First-principles data

Formula & Symmetry & Case & Method & Remark & Electron affinity [eV] & experimental value \\
\hline
S₂SnZn & R3m & 2D sheet, 1-layer slab & PBE0@PBE & doubtful & 3.8 & - \\
AlAs₃In₂ & I4̄m2 & (1 0 0)-oriented surface, 4.2 Å thick layer & HSE06@PBE & - & 3.3 & - \\
HfO2 & Pbca & (001) surface, 5.0 Å film & MS2 & - & 4.0 & HfO2 (phase not stated): electron affinity 2.7 eV \\
BaCd₂P₂ & P3̄m1 & (101̄1)-oriented surface, 10.3 Å thick layer & PBE+D4 & - & 2.7 & - \\
Hf2TiS6 & C2/m & sheet, 2 layers & vdW-DF-cx & - & 5.7 & - \\
ordered Mg₀.₈Cd₀.₂S & I4̄m2 & (1 0 0)-oriented surface, 6.0 Å thick layer & PW91 & - & 3.0 & - \\
BeZnSnGeP4 & I-4 & (100) surface, 13.5 Å film & r2SCAN meta-GGA & - & 4.9 & - \\
wurtzite AlN & - & (101̄0)-oriented surface, 10.8 Å thick layer & DFT-LDA & - & 3.3 & AlN (P63mc): electron affinity 1.9 eV \\
AlH₃ & Pnnm & (0 1 0)-oriented surface, 3.7 Å thick layer & r2SCAN meta-GGA & - & 2.7 & - \\
chalcopyrite AgGaS₂ & - & (1 1 0)-oriented surface, 10.2 Å thick layer & r2SCAN meta-GGA & - & 4.2 & - \\
ordered Sc₀.₅Ga₀.₅N & R3̄m & (112̄0)-oriented surface, 7.7 Å thick layer & GGA-PBE & - & 3.1 & - \\
cubic diamond (C) & - & (1 1 1)-oriented surface, hydrogen-terminated film, 14.4 Å thick & r2SCAN meta-GGA & - & 0.4 & - \\
S₃SnSr & Pnma & (0 1 0)-oriented surface, 5.8 Å thick layer & GGA-PBEsol & - & 4.6 & - \\
4H-SiC & P63mc & (10-10) surface, 5.3 Å film, hydrogen-capped & PBE0@PBE & - & 1.2 & - \\
O₆SnSr₂Ti & I4/m & (1 0 0)-oriented surface, 8.4 Å thick layer & GGA-PBE & - & 3.7 & - \\
ordered Hf₀.₅Ti₀.₅O₂ & P2₁/m & (0 1 0)-oriented surface, 7.7 Å thick layer & GGA-PBE & - & 3.5 & - \\
gamma-F₂Sn & P4₁2₁2 & (0 0 1)-oriented surface, 8.2 Å thick layer & GGA-PBEsol & - & 2.2 & - \\
ordered YSc₀.₅Ga₀.₅N₂ & R3m & (112̄0)-oriented surface, 4.9 Å thick layer & GGA-PBEsol & - & 2.5 & - \\
Bi₂GeTe₄ & R3̄m & 2D sheet, thickness of 2 layers & HSE06 hybrid DFT & - & 4.1 & - \\
Hf3ZrS4Se4 & P3m1 & sheet, 2 layers & DFT-LDA & doubtful & 5.4 & - \\
GeSb₂Se₄ & R3m & 2D sheet, 1-layer slab & r2SCAN+rVV10 & doubtful & 4.7 & - \\
AlFeP2S6 & - & sheet & RPBE & - & 4.0 & - \\
CaO & - & (001) thin film, ca. 14 Å thick, outermost calcium exchanged for magnesium & HSE06 hybrid DFT & - & 2.3 & - \\
orthorhombic GeMgN₂ & Pna2₁ & (0 1 0)-oriented surface, 9.9 Å thick layer & GGA-PBEsol & - & 3.4 & - \\